{"formula": "[Ru(C2H3O2)3(H2O)3](aq)", "case": "octahedral, doublet, ligand bound by 3 carboxyl O; ligand, in any protonation state: acetate", "xc": "ωB97M-V/SMD//B3LYP-D4 with no outer waters", "smallest Wiberg index between ruthenium and a coordinated carboxyl oxygen": 0.41, "maximum Ru–O(carboxyl) Wiberg bond index (WBI)": 0.46, "lowest Ru–H2O bond order (Wiberg)": 0.34, "WBI_max(Ru–OH₂)": 0.36}